Simulation summary

Compound, Symmetry, Case, Method, Remark, Result
a-In-Zn-O (cation ratio In:Zn = 1:1), -, "In atom (bonded to 5 O; to 6 O without the defect; 2.69 Å from the defect) at an O vacancy (charge 0; the missing O was bonded to 3 In; nearest metals In at 1.8 Å, In at 1.9 Å, In at 2.7 Å, Zn at 3.0 Å and Zn at 3.3 Å)", r²SCAN, not checked against measurements; a learned potential made the glass; with the core hole its sign may differ, initial-state chemical shift of the In 1s binding energy from its mean in the defect-free film 0.16 eV; initial-state In 1s core-level binding energy shift relative to the same atom in the defect-free structure 0.27 eV
PdAl2, Fm-3m, -, r²SCAN, not checked against measurements, "square of the Drude plasma energy, (ħω_p)² 72.9 eV²"
hydroxylated monoclinic ZrO2(-111) with 4.5 bridging OH nm⁻², -, "tetrakis(dimethylamido)hafnium adsorbed on a full inhibitor layer of ethanol (bound by EtOH + OH* → C2H5O* + H2O; 4.5 per nm²), less one molecule per cell,, 1.33 nm² cell, gas at 10 Pa", transition-state theory on HSE06-D3(BJ)//r²SCAN+rVV10, not checked against measurements; with estimated vibrations, "log10 of the equilibrium fractional coverage of the molecular (non-dissociated) precursor state at 250 °C, ignoring its reactions -6.2"
4H-carborundum, -, "complex formed by H in an interstitial position and H in an interstitial position, 4H polytype, charge -1, spin 1/2, about C1 symmetry, nucleus: Si with 1 H at 1.81 Å and 4 C at 1.89 to 1.94 Å, 3.88 Å from the atom with the most spin", r²SCAN on HSE06 geometries, this charge is never the stable one, Voronoi atomic spin population ρ 0.028 electrons
F on O's site in amorphous InGaZnO4 of low density (4.75 g/cm³), -, "mean over 4 sites with 1 In + 1 Ga around the defect's anion, Fermi level at the conduction band minimum, against ½F2 and ½O2", HSE, a learned potential made the glass; not checked against measurements, defect formation energy E^f[X^q] for q = +1 -0.39 eV
"reaction of OH⁻ with the cyclic Si(OH)2O(SiH2O)2 cluster in water (strained SiO2 model, breaking the Si–O bond of Si(OH)2-O)", -, "3 further explicit waters, etchant at 1 mol/L, associative path", ωB97M-V/C-PCM//B3LYP-D4, this method missed its lab check; the change with temperature is unreliable, base-10 logarithm of the per-bond Eyring rate in s⁻¹ at 80 °C and an etchant concentration of 1 mol L⁻¹ 4.6
interstitial H in amorphous Ga-Zn oxide (Ga:Zn = 1:2), -, mean over samples, HSE06 + transition-state theory with r²SCAN prefactors, "a learned potential made the glass; the activation energy is too high, to judge by measurements", "log10 of the effective defect diffusivity in cm²/s at 100 °C, Fermi level at the conduction band minimum, including trapping at charge -1 -19.4; log10 of the effective defect diffusivity in cm²/s at 200 °C, Fermi level at the conduction band minimum, including trapping at charge -1 -15.6; log10 of the effective defect diffusivity in cm²/s at 300 °C, Fermi level at the conduction band minimum, including trapping at charge -1 -13.1; log10 of the effective defect diffusivity in cm²/s at 400 °C, Fermi level at the conduction band minimum, including trapping at charge -1 -11.4"
SiMe3Cl adsorbed on bare rutile TiO2(110), -, "coverage 0.87 per nm², reacted: split into SiC3H9 (on O) and Cl (on Ti), 1 Si-Cl bond opened", r²SCAN+rVV10, not checked against measurements; depends on the slab's thickness; other products may be lower, reactive adsorption energy from the gas (negative if exothermic) -1.74 eV
bare (110) face of NiAl, -, "F atom (bonded to W, and to Al of the surface; F-W 2.18 Å, F-surface Al 1.80 Å; one of 2 alike) of intact adsorbed WF6, coverage 1.08 per nm²", r²SCAN on r²SCAN+rVV10 geometries, "partly dissociated, with a bond stretched by over 18%; may be in another magnetic state; at best metastable, as a reacted form is lower", "ground-state Bader charge of F -0.82 e; final-state partial charge on F from Bader analysis, including the charge of the core hole -0.09 e; screening electrons gained by the adsorbate with the core hole (Bader count, which overstates charge transfer) 0.52"
amorphous SiO2 with 4.1 OH per nm², -, "reaction O-H* + Ru(EtCp)(NC4H4) → O-Ru(EtCp)* + pyrrole (Ru(EtCp)(NC4H4) = (ethylcyclopentadienyl)(pyrrolyl)ruthenium) at a full inhibitor layer of acetic acid (bound by AcOH + OH* → C2H3O2* + H2O; 3.4 per nm²), less one molecule per cell,, 1.45 nm² cell, gas at 10 Pa", transition-state theory on HSE06-D3(BJ)//r²SCAN+rVV10, not checked against measurements; one patch of a glass that a learned potential made; the slab has a lower form; with estimated vibrations, "Arrhenius activation energy E_a with the adsorbed state as initial state, T = 250 °C 1.59 eV; log10 of the rate constant from the adsorbed state in s⁻¹ at 250 °C -3.2; log10 of the reverse rate constant in s⁻¹ at 250 °C 9.2; Arrhenius activation energy for desorption of the gaseous product at 250 °C 0.50 eV; 250 °C desorption rate constant of the gaseous product, as log10(k/s⁻¹) 12.9; lg of the reactive collision probability at the surface at 250 °C -11.3"
N dangling bond (backed by two Si) with added H near the interface of SiO2 on Si3N4, -, 0.4 Å into the amorphous Si3N4 from interface 1, HISS, one site in one model; a lower structure may be missing; not checked against measurements, "binding energy E_b referenced to an isolated H atom, positive for a bound state, with the defect charge unchanged at 0 5.07 eV; H binding energy with E_F at the valence band edge of a-Si3N4 (free-atom reference, positive = bound) 5.07 eV; hydrogen binding energy (positive when bound, relative to the free atom) for a midgap Fermi level in amorphous Si3N4 3.76 eV; binding energy of H relative to a free H atom (positive if bound), Fermi level at the CBM of amorphous Si3N4 1.12 eV"
Ir_6 on clean α-Al2O3(0001), -, "lowest form found, unreacted with the surface", HSE06+D3(BJ)//r²SCAN+rVV10, the same calculation in r2SCAN+rVV10 missed its lab check; the flat form isn't level, energy gain per atom on clustering of isolated adatoms (positive if clustering is favourable) 2.50 eV; E_b = (E_slab + n E_atom − E_cluster/slab)/n 4.54 eV; reaction energy for dissociation into adsorbed fragments of 4 and 2 atoms 3.74 eV
H transfer from adsorbed CH3CH2CH to the Ni/Si-terminated NiSi(010) surface (unit cell with b < a < c) to give CH3CH2C* and H*, -, -, optB88-vdW//rev-vdW-DF2, the same calculation in rev-vdW-DF2 missed its lab check, "E_TS − E_IS, with the adsorbed reactant as initial state 0.91 eV"
rutile TiO2 with 1 La for Ti and 1 interstitial H in 16 formula units, -, "lowest arrangement found, stress-free, space group P1, the ideal rutile cell's axes a ≤ b, single domain at 0 K and fixed strain", LDA, "the same calculation in r2SCAN+rVV10 missed its lab check; the rutile cell is partly reconstructed; the rutile cell can't hold a distortion that may lower it; the cell is polar, so this may be a frozen ferroelectric's response; undoped rutile TiO2 comes out much too soft", average static permittivity ⟨ε_s⟩ 161; ε_a(0) 124; total (electronic + ionic) dielectric constant along b 154; static permittivity ε_c 206
near-interface oxygen vacancy in a-Al2O3/a-In3GaZn2O8, -, "6.7 Å into the amorphous In3GaZn2O8 from interface 2, total charge +2, reaction: H in the O vacancy + H on a nearby anion → the vacancy + H2", HSE06 + transition-state theory with a kT/h prefactor, one path at one site in one model; an end point may not be fully relaxed; the end differs between HSE06 and r2SCAN; not checked against measurements, log10(k_rev/s⁻¹) with zero-point energy correction at 125 °C 7.5; log10(k_rev/s⁻¹) with zero-point energy correction at 400 °C 9.9
a-HfO2 with a surface OH coverage of 6.7 per nm², -, "full inhibitor layer of CF3COOH (bound by CF3COOH + OH* → C2O2F3* + H2O), 1.19 nm² cell, 4.2 molecules per nm²", r²SCAN+rVV10, one patch of a glass that a learned potential made, "average O-Hf distance in the surface bonds 2.32 Å; average C-Hf distance in the surface bonds 2.66 Å; average total Bader charge of the largest chemisorbed fragment of a molecule -0.78 e; difference in cell dipole moment, inhibited minus uninhibited surface (positive if its positive end points outward) -0.72 e Å"
"Si(100)-(2×1):H,NH2 (one of each per dimer, NH2 at the same end of every dimer in a row)", -, "band of the symmetric N-H stretch of NH2 bonded to Si (2 modes per cell) at the reacting site after the step N-H* + HfCl4 → N-HfCl3* + HCl, 1.2 nm² cell", r²SCAN+rVV10, the product may have lower forms, intensity-weighted band center in the harmonic approximation 3487 cm^-1; Morse-estimated fundamental ν_01 3329 cm^-1; ω_harm (D in place of H) 2521 cm^-1
H/Cu(111) with 18.2 H atoms nm⁻² adsorbed on the originally clean surface, -, 0.66 nm² cell, r²SCAN+rVV10, from a provisional projection, mean ICOHP per H–Cu bond for H adsorbed in an fcc hollow and coordinated to 3 Cu -1.29 eV; ICOBI_avg(H–Cu) for fcc-hollow H adatoms each bound to 3 Cu 0.16
elementary step *Ru(CH3C(O)CHC(CH2)O)(acac) → *Ru(acac) + *CH3C(O)CHC(CH2)O over Ru(0001), -, acac: acetylacetonate, harmonic transition-state theory on optB88-vdW//rev-vdW-DF2, "the same calculation in rev-vdW-DF2 missed its lab check on barriers; the barrier may be too low, as DFT didn't follow the whole path; DFT didn't follow the whole path; an earlier saddle may be higher", "200 °C forward rate constant, log10(k/s⁻¹) -0.4; 300 °C forward rate constant, log10(k/s⁻¹) 2.0; 400 °C forward rate constant, log10(k/s⁻¹) 3.7; log10(k_rev/s⁻¹) at 300 °C, per site at unit coverages 2.2"
clean (110) surface of molybdenum, -, "C atom (bonded to 2 H and 2 C) of intact adsorbed (2,4-dimethylpentadienyl)(ethylcyclopentadienyl)ruthenium, coverage 0.89 per nm²", r²SCAN ΔSCF on r²SCAN+rVV10 geometries, "not checked against measurements; partly dissociated, with a bond stretched by over 18%", "initial-state part of the C 1s shift (relative to C bonded to 2 H and 2 C in gaseous Ru(EtCp)(dmpd), after adding the adsorbate-free surface's work function) 1.39 eV"
cubic Al (aluminium), #225, "lattice vacancy, in a larger cell of 256 sites", RPBE, "the same calculation in r2SCAN missed its lab check on diffusion in compounds, but not in pure metals", formation energy E_f 0.62 eV
rutile tin(IV) oxide, -, Ge atom occupying a Sn lattice site, DD-RSH-CAM, the host's gap may be too wide, (1+/0) thermodynamic transition level above the valence band edge 1.39 eV; (1+/0) thermodynamic transition level below the conduction band edge 2.75 eV
zinc-blende aluminum monophosphide, #216, "Be atom occupying an Al lattice site, in the growth that favours it most, with chemical potentials relative to the elements of -0.23 eV for Be and -1.01 eV for Al", r²SCAN with HSE06 band edges + a hydrogenic model with r²SCAN's band mass, not checked against measurements, formation energy E_f of the defect with charge 0 for a Fermi level at the top of the valence band 1.50 eV
Nb(110) with 0.8×10¹⁴ F/cm² on its terrace, -, "etch step *Nb + *F → NbF(g) (the Nb is an adatom, and takes F from the terrace), 1.23 nm² cell", r²SCAN+rVV10, not checked against measurements, reaction energy with the products still adsorbed 0.48 eV; ΔE_r to the lowest-energy adsorbed product found 0.30 eV
SiGe (F-43m) with B on 3.12% of the Si sites (7.3×10²⁰ cm⁻³), -, "ordered alloy, periodic array of neutral dopants, at the undoped r2SCAN lattice, no spin-orbit coupling", r²SCAN, not checked against measurements, "ratio of doped to pristine band group velocity at the Fermi level, with supercell folding corrected for 1; unfolded spectral weight at the Fermi level 99 %; B-projected weight of the band at E_F 1.7 %; replaced-atom character of the undoped band at the Fermi surface 1.3 %"
bare (100) face of TiN, -, "reaction RuO4 → RuO3* + O* at a full inhibitor layer of isopropanol (bound by iPrOH → C3H7O* + ½ H2; 5.0 per nm²), 1.78 nm² cell", rev-vdW-DF2//r²SCAN+rVV10, not checked against measurements; other bonds change too, energy of the adsorbed products relative to the separated reactants -3.13 eV
Si dangling bond back-bonded to two N and one O near the Si2N2O/Si(001) interface, -, "3.5 Å into the amorphous Si2N2O from interface 1, total charge 0, reaction: Si-H + H2O → Si-OH + H2", r²SCAN + harmonic transition-state theory, one path at one site in one model; only H's modes are counted; no tunnelling; not checked against measurements, "forward H/D kinetic isotope effect at 125 °C 4.6; forward H/D kinetic isotope effect at 400 °C 2.6; ratio of reverse rate constants for H and D, k_r(H)/k_r(D), at 125 °C 2.2; ratio of reverse rate constants for H and D, k_r(H)/k_r(D), at 400 °C 2.0"
gas-phase dissociation InMe2(OH2) → InMe2 + H2O, -, -, PBE0-D3(BJ)//ωB97X-D3(BJ), not checked against measurements, energy required to break the bond at T = 0 K 0.27 eV
non-crystalline In–Ga–Zn oxide with [In]:[Ga]:[Zn] = 3:1:1, -, "In atom (bonded to 5 O; to 6 O without the defect; 3.14 Å from the defect) at an O vacancy (charge +2; the missing O was bonded to 2 In and 2 Zn; nearest metals Zn at 2.2 Å, Zn at 2.7 Å, In at 2.9 Å, Ga at 3.1 Å and Ga at 3.1 Å)", r²SCAN, "such values missed their lab check, which had only other elements; a learned potential made the glass", C_Q(¹¹⁵In) 238 MHz; quadrupolar asymmetry 0.20
periclase (magnesium monoxide), -, "complex formed by an O vacancy defect and H in an interstitial position, charge +1, Oh symmetry", HSE06 at r²SCAN's lattice, the H fills the vacancy, ⟨d(H–Mg)⟩ over 6 Mg neighbors of the defect H 2.201 Å
Rh(110) with one Rh atom 1.2 Å below the surface replaced by Hf, -, -, rev-vdW-DF2, this method missed its lab check on pure metals, substitution energy of Hf for Rh relative to bulk Hf and bulk Rh -2.89 eV; segregation energy relative to the equivalent site 5.2 Å below the surface (negative if this site is favored) -0.38 eV
gas-phase reaction ZrF4 + H2O → ZrF3(OH) + HF, -, -, ωB97M(2)//PBE0-D3(BJ), not checked against measurements, ΔrH(298 K) 42.4 kJ mol⁻¹